DFT results

C4H8N10O8 [P-1], at 3 GPa by r2SCAN+D4 -> direction-averaged hole mass mh (harmonic mean) 3.766 mₑ
tetragonal AlMn3V2 [P4/mmm, tetragonal] by PET-OMat-S (machine-learned potential) -> ΔHf -0.31 eV per atom
hexagonal HfS8Ti7 [P-6m2, hexagonal] by r2SCAN meta-GGA -> ΔHf -1.66 eV per atom
triclinic C22H15I2O6P [P1, triclinic] by MGGAC (remark: doubtful) -> direction-averaged hole mass mh (harmonic mean) 2.075 mₑ
ZnCdP8 [P-1] by PET-MAD-S 1.6 (machine-learned potential) -> ΔHf -0.14 eV per atom
In2PAs [P-6m2] by GFN1-xTB (tight binding) (remark: doubtful: it relaxed to a cell whose proportions differ from the given one's by over 8%) -> total energy minus that of the P-3m1 configuration in which 12% of pairs are unlike 1.886 meV per atom
GeZrTi2O8 [P422], on the lattice of HfZrTi2O8 by GGA-PBEsol -> computed direct gap Eg,dir 0.372 eV
cubic FeGeRhTi [F-43m, cubic] by r2SCAN meta-GGA (remark: without LO-TO splitting) -> maximum zone-center phonon frequency (no LO-TO splitting) 242 cm-1